Calculated properties

crystal & space group & case & theory & remark & result \\
\hline
SnSb$_{2}$Te$_{4}$ & - & 2D sheet, parallel bilayer, Te-on-Te stacking & LDA & - & electron affinity 4.64 eV \\
CdCl$_{2}$ & - & 2D sheet, double layer, interlayer rotation 180°, Cl at the Cd top site & r2SCAN+D3(BJ) & - & binding energy of the two layers 0.183 J/m² \\
MoS2 & - & sheet, two layers, parallel, S over a hollow & HSE06 & - & calculated band gap 1.76 eV \\
TaS2 & - & sheet, two layers, turned 180°, S over S & rev-vdW-DF2 & - & work function 5.29 eV \\
HfTiNb$_{2}$C$_{2}$N$_{2}$ & P3m1 & (1,1) superlattice & r2SCAN & - & volume 10.9 Å³ per atom \\
InGaSe$_{2}$ & Pmn2$_{1}$ & - & PET-OMAD-S (machine-learned potential) & - & elastic Debye temperature 201.6 K \\
TiWAlC & P6$_{3}$mc & - & RPBE & - & density of states within about 0.4 eV of the Fermi level 0.418 states/eV per atom \\
MgTlH$_{3}$ & Pm$\bar{3}$m & - & MACE-MPA-0 (machine-learned potential) & - & energy of formation 0.02 eV per atom \\
BaSrZrSnO$_{6}$ & P4/mmm & (2,2) superlattice & PBEsol & - & volume 14.1 Å³ per atom \\
In3GaTe2SeS & P3m1 & 1 + 1 superlattice & MACE-MPA-0+D3(BJ) (machine-learned potential) & - & elastic constant C44 6.39 GPa; highest zone-centre vibration of the computed cell 251.5 cm⁻¹; Poisson's ratio (Hill average) 0.300 \\
HfZr$_{2}$MoC$_{2}$N$_{2}$ & Pm & (2,2) superlattice & PBEsol & - & calculated band gap 0.00 eV \\
Bi2SSe2 & - & sheet, two layers, parallel, Se over S & r2SCAN+rVV10 & - & electron affinity 5.07 eV \\
GaS & - & sheet, two layers, turned 180°, S over a hollow & HSE06@PBE & - & electron affinity 3.54 eV \\
TiS$_{2}$ & - & 2D sheet & PBE+D3(BJ) & - & lattice constant a 3.366 Å; mean distance to the nearest neighbour 2.415 Å; height between the outermost atoms 2.868 Å \\
CdF2 & - & sheet, two layers, turned 180°, F over F & HSEsol & - & calculated smallest direct gap 5.601 eV \\
MnFeCo & I4mm & - & PET-OMat-S (machine-learned potential) & - & volume 11.0 Å³ per atom \\
YBiO2Cl2 & P4mm & 1 + 1 superlattice & SevenNet-0 (machine-learned potential) & - & energy of formation -2.23 eV per atom \\
TiSnO4 & P-421m & 4 + 4 superlattice & PBEsol & - & density 5.652 g/cm³; mean distance to the nearest neighbour 1.976 Å; lattice constant a 4.681 Å; lattice constant c 12.37 Å; mean distance from Ti to its 6 nearest neighbours 1.968 Å; mean distance from Sn to its 6 nearest neighbours 2.064 Å \\
CuAl$_{2}$S$_{4}$ & - & 2D sheet & PBE+D3 & - & calculated band gap 0.00 eV \\
InTe & - & 2D sheet, bilayer, parallel stacking, Te over In & LDA & - & binding energy of the two layers 0.165 J/m² \\
TiMoSe$_{4}$ & P$\bar{6}$m2 & - & LDA & - & density of states within about 0.4 eV of the Fermi level 0.314 states/eV per atom \\
WSSe & - & 2D sheet, double layer, interlayer rotation 180°, Se at the S top site & LDA & doubtful & electron affinity 4.80 eV \\
Si$_{6}$GeCSn$_{4}$ & Pc & (2,2) superlattice & MACE-MPA-0 (machine-learned potential) & - & energy of formation 0.19 eV per atom \\
HfSnGeSiO$_{8}$ & I$\bar{4}$ & (1,1) superlattice & PBEsol & - & volume 10.0 Å³ per atom \\